Simulation summary

Task: estimate the r2SCAN+rVV10 result for the reaction P=O + H2O → P(OH)-OH of one molecule with one P=O bond in PSG with a 1:8 P:Si atomic ratio (modeled as Si₃₂P₄O₇₄) (at one 1.45 Å bond picked as typical, with the attacked P bonded to O at 1.45, O at 1.57, O at 1.57 and O at 1.58 Å, and the double bond's O to 1 P, in the product) (remark: the glass is a bond-switching model).
Answer: Bader charge of the attacked P 3.78 e, Bader charge of the double bond's O -1.38 e, Bader charge of the molecule's O -1.39 e and Bader charge of the transferred H 0.63 e

Task: estimate the r2SCAN+rVV10 result for the reaction P-O + NH3 → P-NH2 + H-O of one molecule with one P-O bond in borophosphosilicate glass (Si₂₈B₆P₄O₇₅, B:P:Si = 3:2:14) (at one 1.58 Å bond picked for a low transition state and for a low product, with the attacked P bonded to 4 O, and the leaving O to 1 P and 1 Si at an angle of 122° to the bond, before the molecule comes) (remark: the glass is a bond-switching model).
Answer: Bader charge of the attacked P 3.74 e and Bader charge of the leaving O -1.59 e